1. rhombohedral Ta<sub>3</sub>WC<sub>4</sub> (R-3m), +2% uniaxial strain along [0001]: DFT (PBEsol) lattice constant a 3.108 Å, lattice parameter c 31.19 Å, ρ 14.79 g cm⁻³, average nearest-neighbour interatomic distance 2.208 Å, min. Ta–1NN distance 2.216 Å, maximum first-shell Ta–neighbour separation r<sub>max</sub> 2.229 Å
2. trigonal MgCo<sub>4</sub>O<sub>5</sub> (P3m1): PBE+U lattice constant a 3.285 Å, lattice parameter c 26.18 Å
3. monoclinic Ti<sub>3</sub>PtSi<sub>4</sub> (Pm), +1% uniaxial strain along [001]: DFT (PBEsol) lattice constant a 4.910 Å, b 3.702 Å, lattice parameter c 6.393 Å, ρ 6.447 g cm⁻³, average nearest-neighbour interatomic distance 2.460 Å, min. Ti–1NN distance 2.489 Å
4. rhombohedral Sn<sub>5</sub>C<sub>4</sub>Ge (R3m), -1.5% biaxial strain in the (0001) plane: rev-vdW-DF2 lattice constant a 3.615 Å, lattice parameter c 47.87 Å, ρ 6.566 g cm⁻³, average nearest-neighbour interatomic distance 2.244 Å, min. Ge–1NN distance 2.594 Å, maximum first-shell Ge–neighbour separation r<sub>max</sub> 2.706 Å